{"formula": "Zn(HSeO3)2", "sg": "P21/c", "xc": "DFT (r2SCAN)", "electron effective mass at 3° from the a axis [mₑ]": 1.7, "electron mass parallel to the b-axis [mₑ]": 2.7, "electron effective mass along a direction 3° from the reciprocal axis c* [mₑ]": 3.2}
{"formula": "SrMgPd", "sg": "#62", "xc": "DFT (r2SCAN)", "σ_abs/V for a small spherical nanoparticle in water at λ = 400–700 nm [μm²/μm³]": 30, "σ_abs/V for a small spherical nanoparticle in water at λ = 700–1350 nm [μm²/μm³]": 5.7}
{"formula": "Ti6FePd", "sg": "#12", "xc": "DFT (r2SCAN)", "Ti 3d electron count per atom (filled states)": 3.0, "centre of gravity of the occupied Ti 3d states with respect to the Fermi energy [eV]": -1.50, "Fe 3d electron count per atom (filled states)": 7.0, "centre of gravity of the occupied Fe 3d states with respect to the Fermi energy [eV]": -2.14, "Pd 4d electron count per atom (filled states)": 9.2, "centre of gravity of the occupied Pd 4d states with respect to the Fermi energy [eV]": -3.66}
{"formula": "ScPtGe", "sg": "#62", "xc": "DFT (r2SCAN)", "C11 [GPa]": 206, "C12 [GPa]": 76.8, "C13 [GPa]": 83.9, "C22 [GPa]": 246, "C23 [GPa]": 173, "C33 [GPa]": 248}
{"formula": "Ag2CuF4", "sg": "C2/m", "xc": "DFT (r2SCAN)", "C44 [GPa]": 4.7, "C55 [GPa]": 6.0, "C66 [GPa]": 14.7, "C15 [GPa]": 12.4, "C25 [GPa]": 4.9, "C35 [GPa]": 16.1}
{"formula": "C12H10Cu3I3N6", "sg": "#2", "xc": "r2SCAN+rVV10", "formation energy from the elements [eV per atom]": 0.01}
{"formula": "La3Ir2Pd2Sn4", "sg": "#71", "xc": "DFT (r2SCAN)", "formation energy from the elements [eV per atom]": -0.81}
{"formula": "SrNi5As3", "sg": "#63", "xc": "DFT (r2SCAN)", "CIELAB lightness": 79, "CIELAB a*": -1, "yellowness (b*)": 12, "chroma C*": 12}
{"formula": "KNpVBr6", "sg": "#163", "xc": "r2SCAN+U+rVV10 shifted to the HSE06 gap", "threshold energy for direct absorption of 1 per micrometer [eV]": 4.33, "computed optical absorption onset relative to Eg [eV]": 0.58, "threshold energy for direct absorption of 10 per micrometer [eV]": 4.97, "optical absorption coefficient for vertical transitions at a wavelength of 589 nm [per μm]": 0.00, "maximum theoretical PV efficiency for a 0.5-micrometer-thick absorber (direct absorption only) [%]": 0.1}
{"formula": "WFeB2", "sg": "Pnma", "xc": "DFT (r2SCAN)", "B–B nearest-neighbor distance [Å]": 1.77, "dNN(Fe–B) [Å]": 2.02, "dNN(W–B) [Å]": 2.35}
{"formula": "Pd5Bi2Se2", "sg": "C2/m", "xc": "DFT (r2SCAN)", "Se 4p electron count per atom (filled states)": 4.4, "centre of gravity of the occupied Se 4p states with respect to the Fermi energy [eV]": -3.80}
{"formula": "Ba3Rh4Ge16", "sg": "#139", "xc": "DFT (r2SCAN)", "ρλ product along the least favorable axis [×10⁻¹⁶ Ω m²]": 33.3}
{"formula": "CsAgCoCl4", "sg": "#11", "xc": "r2SCAN+U+rVV10", "electron effective mass along a direction 20° from the reciprocal axis c* [mₑ]": 5.1, "electron mass parallel to the b-axis [mₑ]": 9.7, "electron effective mass at 20° from the a axis [mₑ]": 40}
{"formula": "Ac3Pt4Si2", "sg": "C2/m", "xc": "DFT (r2SCAN)", "Si-site Vzz [×10²¹ V/m²]": 2.18, "quadrupole asymmetry parameter for silicon": 0.01}
{"formula": "YMgB", "sg": "#63", "xc": "DFT (r2SCAN)", "average QTAIM atomic volume of Y [Å^3]": 17.6, "average QTAIM atomic volume of Mg [Å^3]": 26.0, "average QTAIM atomic volume of B [Å^3]": 14.4}
{"formula": "BaGdFe2O5", "sg": "#51", "xc": "r2SCAN+U shifted to the HSE06 gap", "refractive index extrapolated to infinite wavelength": 2.19, "ion-clamped dielectric constant": 4.79, "refractive index at a wavelength of 589 nm": 2.30, "Δn(λ → ∞)": 0.046, "birefringence at a wavelength of 589 nm": 0.082, "threshold energy for direct absorption of 1 per micrometer [eV]": 2.38}
{"formula": "antiperovskite Fe3PdN", "xc": "DFT (r2SCAN)", "plasma frequency [eV]": 3.47, "square root of the mean-square Fermi velocity [×10⁵ m/s]": 2.84, "interconnect figure of merit ρλ [×10⁻¹⁶ Ω m²]": 12.5, "current spin polarization [%]": -31}
{"formula": "LiAgRhF6", "sg": "#163", "xc": "DFT (r2SCAN)", "mean atomic spin moment of silver including its induced spin density [μB]": 0.45, "mean atomic spin moment of rhodium including its induced spin density [μB]": 0.55}
{"formula": "GaTi4Se4S4", "sg": "#216", "xc": "DFT (r2SCAN)", "dNN(Ti–S) [Å]": 2.37, "dNN(Ga–Se) [Å]": 2.40}
{"formula": "BaCuSnSb", "sg": "Cmcm", "xc": "r2SCAN+rVV10", "Cu quadrupolar coupling constant CQ (absolute value) [MHz]": 5.08, "position of the highest-frequency peak in the copper NQR spectrum [MHz]": 2.54, "Sn-site Vzz [×10²¹ V/m²]": -18.3, "quadrupole asymmetry parameter for tin": 0.00, "Sb-site Vzz [×10²¹ V/m²]": 33.8, "quadrupole asymmetry parameter for antimony": 0.96}
{"formula": "LiCo2TeO6", "sg": "#1", "xc": "r2SCAN+U", "average volume per atom [Å³ per atom]": 10.5}
{"formula": "Na6ZrO5", "sg": "I4mm", "xc": "r2SCAN shifted to the HSE06 gap", "threshold energy for direct absorption of 1 per micrometer [eV]": 4.64, "computed optical absorption onset relative to Eg [eV]": 0.52, "threshold energy for direct absorption of 10 per micrometer [eV]": 5.56, "optical absorption coefficient for vertical transitions at a wavelength of 589 nm [per μm]": 0.00, "maximum theoretical PV efficiency for a 0.5-micrometer-thick absorber (direct absorption only) [%]": 0.0}
{"formula": "LaNiZn4", "sg": "#187", "xc": "DFT (r2SCAN)", "reflectivity at 450 nm [%]": 55, "reflectivity at 550 nm [%]": 57, "reflectivity at 633 nm [%]": 53, "reflectivity at 650 nm [%]": 54}
{"formula": "Ta2RuTe4", "sg": "#2", "xc": "r2SCAN+rVV10", "plasma frequency [eV]": 1.57, "square root of the mean-square Fermi velocity [×10⁵ m/s]": 2.43, "interconnect figure of merit ρλ [×10⁻¹⁶ Ω m²]": 54.1, "lowest Drude plasma frequency [eV]": 1.29, "Drude plasma energy (maximum over directions) [eV]": 1.80, "ρ0λ along the best axis [×10⁻¹⁶ Ω m²]": 47.3}